Computed values

crystal	space group	case	functional	remark	result
a single Mo adatom on Ir(110)	-	-	transition-state theory on PBEsol	the same calculation in r2SCAN+rVV10 missed its lab check on barriers	rate per path of hopping in the easiest direction (25 °C) 0.0044 s⁻¹; rate per path of hopping in the easiest direction (100 °C) 3.8 s⁻¹; rate per path of hopping in the easiest direction (250 °C) 8200 s⁻¹; rate per path of hopping in the easiest direction (400 °C) 580000 s⁻¹
AlN	P63mc	ordered alloy with Ga on 1 of 6 Al sites, wurtzite structure, neutral Al5GaN6 cell of symmetry P31m, in tension along [0001], other stresses relaxed	PBEsol	-	true tensile stress (at 15% tensile strain) 39.5 GPa; true tensile stress (at 16.2% tensile strain) 39.2 GPa
wurtzite GaN	P63mc	interstitial H, charge +1, no free-carrier scattering, 1e20 defects/cm³, 300 K, relaxation-time approximation	HSE06 (partly with r²SCAN force constants) + T-matrix and Boltzmann transport	the same calculation in r2SCAN missed its lab check on dopants that give free carriers; the defect's scattering is probably a little low; rough, as an atom is too loosely held to be harmonic	phonon frequency (below which 50% of the heat is carried) 2.7 THz; phonon mean free path (below which 50% of the heat is carried) 280 nm
(111) surface of germanium with one Cl atop every top-layer Ge atom	-	etch step H(g) → H (on its neighbour Ge), with none of the surface's bonds parted (the first reaction of H• near the Ge-Ge back bond of (*Ge)3GeCl), 1.25 nm² slab cell	transition-state theory on RPBE//r²SCAN+rVV10	r2SCAN+rVV10 missed its lab check on barriers; a lower path may exist; another bond may react more easily; semilocal DFT tends to lower or remove radicals' barriers; the saddle may be that of another motion	log10 of the rate of crossing the barrier in s⁻¹ (from the gas at 1 Torr, per free site, 25 °C) -0.9; log10 of the rate of crossing the barrier in s⁻¹ (from the gas at 1 Torr, per free site, 250 °C) 1.8; log10 of the rate of crossing the barrier in s⁻¹ (from the gas at 1 Torr, per free site, 600 °C) 3.2
O vacancy near the interface of SiO$_2$ on the polar faces of GaN	-	6.1 Å into the amorphous SiO2 from interface 1, the Ga face, (0001), of GaN against SiO2, total charge 0, reaction: Si-Si + H2O → Si-OH + H-Si	r2SCAN	one path at one site in one model; may include a change elsewhere in the stack; only H's modes are counted, with one too many at the saddle; not checked against measurements	zero-point correction to the forward barrier (with hydrogen) -0.042 eV; zero-point correction to the forward barrier (with deuterium) -0.030 eV; zero-point correction to the reverse barrier (with hydrogen) 0.037 eV; zero-point correction to the reverse barrier (with deuterium) 0.026 eV; zero-point correction to the reaction energy (with hydrogen) -0.079 eV; zero-point correction to the reaction energy (with deuterium) -0.056 eV
amorphous In-Ga mixed oxide with a molar In-to-Ga ratio of 1:5	-	O atom (bonded to 3 Ga at 1.89 to 1.97 Å), quenched structure 1, no defects	HSE06 on r²SCAN geometries	such values missed their lab check; a learned potential made the glass	quadrupole coupling C_Q of ¹⁷O 7.40 MHz
melt-quenched amorphous InGaZnO$_4$ (quench rate 3 K/ps)	-	O atom (bonded to 1 In and 2 Ga at 1.82 to 2.23 Å), quenched structure 4, no defects	LAK on r²SCAN geometries	such values missed their lab check; a learned potential made the glass	quadrupole coupling C_Q of ¹⁷O 5.04 MHz
second intermediate in the aqueous cleavage of the Si-O bond of Si(OSiH3)2(CH3)-OSiH3 (a cluster model of a low-k organosilicate) by HF with acetic acid	-	3 further explicit waters, etchant at 1 mol/L, its parts already together, associative path; at this point: adduct	B3LYP-D4/C-PCM	-	Si-O distance (bond to the leaving group) 2.013 Å; Si-F distance (new bond) 1.739 Å; angle between the new bond and the bond to the leaving group 174 degrees
pristine α-Al$_2$O$_3$(0001)	-	W atom (in F4W; bonded to 4 F, and to 3 O of the surface) of reacted WF6 (split into F4W (on Al and O) and 2 × F (on Al)), adsorbed at an areal density of 0.73/nm²	HSE06 ΔSCF on r²SCAN+rVV10 geometries	its lab check passed, but had no case like this; its calibration, in a metal, may not carry over; other products may be lower; less sure, as electrons probably drifted into a level that the hole pulls down; functionals disagree widely; less sure for a transition metal in a compound	core-level W 4f7/2 binding energy (from the vacuum level of the adsorbate-free surface, calibrated to one measured line) 43.09 eV
2V_S (adjacent, same sublayer) in free-standing monolayer 1T-PtS$_2$	-	-	rev-vdW-DF2	-	most stable charge with Fermi level in mid gap 0.00 e
WC (tungsten carbide)	P$\bar{6}$m2	free-standing 0.85 nm diameter [2-1-10] nanowire, 16-atom W$_8$C$_8$ repeat unit, axial transport at 300 K	r2SCAN	not checked against measurements; magnetic here, unlike the bulk, perhaps spuriously; functionals differ widely on its moments; its moments gain little, and may vanish with more k-points; another spin state competes	ballistic conductance 5.02 G₀; ballistic conductance per cross-sectional area 0.678 ×10¹⁵ S/m²; ratio to the bulk's ballistic conductance per area 2.56; ratio to the bulk's conductivity (at the same constant relaxation time) 3.02; share of the ballistic conductance in the majority spin channel 54 %
amorphous In-Zn mixed oxide with a molar In-to-Zn ratio of 1:3	-	O atom (bonded to 1 In and 3 Zn at 1.98 to 2.27 Å), quenched structure 4, no defects	HSE06 on r²SCAN geometries	such values missed their lab check; a learned potential made the glass	quadrupole coupling C_Q of ¹⁷O 2.09 MHz
NH$_2$N* → NHN* + H* on Ru(10$\bar{1}$1)	-	-	optB88-vdW//rev-vdW-DF2	not checked against measurements	reaction energy (each species adsorbed separately) -0.67 eV
CH$_3$C(CH$_3$)OH* → CH$_3$C(CH$_2$)OH* + H* on Cu(111)	-	-	RPBE//rev-vdW-DF2	not checked against measurements	reaction energy (each species adsorbed separately) -0.34 eV
N_O defect in a-In-Ga-Zn-O with a cation ratio of In:Ga:Zn = 5:1:3	-	at the oxygen site bound to zinc at 1.90 and 2.10 Å and to indium at 2.11 and 2.15 Å prior to defect formation	DD-PBE0	a learned potential made the glass; not checked against measurements, and a related check on crystals missed; a single hole may be bound too weakly; one site in one model	effective correlation energy U -0.11 eV
w-AlN with 6.25% Si and 2.08% compensating vacancies on the cation sublattice	-	(0001) monodomain film, in-plane biaxial strain 0%, a single quasi-random Al$_{44}$Si$_3$N$_{48}$ configuration	r²SCAN+rVV10	-	clamped-ion piezoelectric constant e33 -0.43 C/m²; internal-strain part of the piezoelectric constant e33 1.94 C/m²; clamped-ion elastic constant C33 481 GPa
Al(CH$_3$)Cl$_2$/γ-TiAl(110) (Al-terminated)	-	-	rev-vdW-DF2	this method missed its lab check on binding energies	harmonic free energy of adsorption at 10 Pa (200 °C) -0.42 eV; harmonic free energy of adsorption at 10 Pa (300 °C) -0.15 eV; harmonic free energy of adsorption at 10 Pa (400 °C) 0.11 eV
β-gallium oxide	-	carbon on the oxygen site, triply coordinated O position with two Ga neighbors on tetrahedral sites, C shifts off-site during optimization, much like an interstitial next to a vacancy, +4 charged defects at 1×10²⁶ m⁻³, no scattering by free electrons or holes	HSE06 (partly with r²SCAN force constants) + T-matrix and Boltzmann transport	the same calculation in r2SCAN missed its lab check on dopants that give free carriers; the defect's scattering is probably a little low; the longest shear waves are probably too slow; rough, as an atom is too loosely held to be harmonic	mean phonon-defect scattering rate from the force-constant change alone (1 THz) 120 ns⁻¹
antipolar orthorhombic (Pbca) ZrO2 with La on 3.12% of the cation sites and Ta on 3.12% of the cation sites	-	stress-free, one quasi-random Zr30LaTaO64 cell	r²SCAN+rVV10	-	volume per cation site 33.90 Å³
(CH$_3$)$_3$CNH* → (CH$_3$)$_3$CN* + H* on Mo(110)	-	-	rev-vdW-DF2	-	N-H distance in the transition state (breaking bond) 1.27 Å; magnitude of the transition state's imaginary frequency (rigid slab) 947 cm-1; net Bader charge on the adsorbate in the transition state -0.79 e; zero-point correction to the forward barrier -0.16 eV
Al$_3$Sc (scandium trialuminide)	Pm$\bar{3}$m	free-standing 0.72 nm thick (110) film, thickness 5 atomic layers, two Al-terminated surfaces, plus an ordered top-side F adlayer, areal density 4.2 at./nm²	RPBE on rescaled r²SCAN geometries	this method missed its lab check on elements' work functions	work function (mean of the top and bottom faces) 3.97 eV
gas-phase dissociation SiH2(py)⁻ → SiH2⁻ + pyridine	-	py: pyridine	ωB97M-V//ωB97X-D3(BJ)	not checked against measurements	dissociation energy at 0 K 1.05 eV
a stack of Al-doped HfO2/SiO2 on Si(001)	-	interface 4, the lower (001) face of Si against SiO2	HSE06	one small model of the interface; this method missed its lab check	valence band offset (VBM of Si less that of amorphous SiO2) 3.81 eV; conduction band offset (CBM of amorphous SiO2 less that of Si) 2.54 eV
Si(110):H with one Si–H bond per top-layer atom	-	reaction Si-H* + SiH3Me → Si-SiH2Me* + H2 (SiH3Me = methylsilane), at a gas pressure of 10 Pa, in a 1.25 nm² simulation cell	transition-state theory on HSE06-D3(BJ)//r²SCAN+rVV10	r2SCAN+rVV10 missed its lab check on sticking probabilities; a lower path may exist	log10 of the net rate per site in s⁻¹, ignoring competing reactions (150 °C) -24.4; log10 of the net rate per site in s⁻¹, ignoring competing reactions (250 °C) -19.4; log10 of the net rate per site in s⁻¹, ignoring competing reactions (350 °C) -16.0; log10 of the net rate per site in s⁻¹, ignoring competing reactions (450 °C) -13.5
amorphous quaternary In-Ga-Zn-O oxide, In:Ga:Zn = 2:3:1 by atom count	-	-	r2SCAN	a learned potential made the glass	share of O atoms with coordination number 2 1 %; share of O atoms with coordination number 3 64 %; share of O atoms with coordination number 4 35 %; share of O atoms with coordination number 5 0 %
HfZrO$_4$ (HZO)	P2$_1$	carbon on the zirconium site, alloy with an ordered atomic arrangement	r2SCAN	-	distance from the C atom to its nearest neighbour, O (charge -4) 1.38 Å; displacement of the C atom from the lattice site (charge -4) 1.59 Å
parallel-stacked 4-layer WSe$_2$ with an AbA BcB AbA BcB sequence	-	site letters run upward, cations lowercase and anions uppercase, external field D/ε0 measured along the upward surface normal, nuclei fixed	HSE06 on r²SCAN+rVV10 geometries	not checked against measurements	calculated band gap at -2 V/nm 1.369 eV; calculated band gap at 0 V/nm 1.693 eV; calculated band gap at 2 V/nm 1.325 eV
an O vacancy near the interface of amorphous SiO2 on amorphous InGaZnO4 (model 2)	-	6.6 Å into the amorphous InGaZnO4 from interface 1, total charge 0, reaction: the O vacancy + H2 → 2 H on its cations	r²SCAN + harmonic transition-state theory	one path at one site in one model; only H's modes are counted; no tunnelling; not checked against measurements	kinetic isotope effect on the forward rate, hydrogen over deuterium (at 125 °C) 2.4; kinetic isotope effect on the forward rate, hydrogen over deuterium (at 400 °C) 2.0; kinetic isotope effect on the reverse rate, hydrogen over deuterium (at 125 °C) 1.5; kinetic isotope effect on the reverse rate, hydrogen over deuterium (at 400 °C) 1.4
MoSi2	I4/mmm	free-standing 1.13 nm thick (110) film, 5 atomic layers, with 5.6 N atoms/nm² adsorbed in an ordered layer on the top face, 300 K, current along [1-1-1]	RPBE on rescaled r²SCAN geometries	not checked against measurements	ballistic conductance per width (Fermi level shifted by -0.2 eV) 3.03 G₀/nm; ballistic conductance per width (Fermi level shifted by -0.1 eV) 3.41 G₀/nm; ballistic conductance per width (Fermi level shifted by +0.1 eV) 4.27 G₀/nm; ballistic conductance per width (Fermi level shifted by +0.2 eV) 4.19 G₀/nm
HfSi (hafnium monosilicide)	Pnma	missing hafnium atom	PBEsol	the same calculation in r2SCAN missed its lab check on diffusion in compounds; a lower path may exist	migration barrier (along a) 4.08 eV; activation energy of diffusion, formation plus migration (along a, stoichiometric crystal at 300 °C) 6.43 eV; migration barrier (along c) 4.08 eV; activation energy of diffusion, formation plus migration (along c, stoichiometric crystal at 300 °C) 6.43 eV
Si(OEt)4 adsorbed on α-cristobalite SiO2(101) with 4.9 Si-CH3 per nm²	-	non-dissociative adsorption, θ = 0.61 nm⁻²	ωB97M-V//r²SCAN+rVV10	not checked against measurements	adsorption energy (negative if bound) -0.70 eV
additional molybdenum atom in the amorphous Ru$_{50}$Zr$_{50}$ matrix	-	inserted into the largest voids, then relaxed, average over sites	PBEsol on r²SCAN geometries	the same calculation in r2SCAN missed its lab check; a learned potential made the glass; some hops end in hardly any well; other atoms move most in some hops; some hops don't start from their lowest state; single hops understate the barrier to diffusion	barrier of the easiest single hop 1.01 eV